With r2SCAN+rVV10, we obtain for Sn replacing Te (Sn_Te) in CdTe (cadmium telluride) a shortest Sn–Cd bond length, q = +2 of 2.81 Å, a Sn displacement from the ideal lattice site, charge state +2 of 1.78 Å, a shortest Sn–Cd bond length, q = -1 of 2.68 Å and a Sn displacement from the ideal lattice site, charge state -1 of 0.03 Å.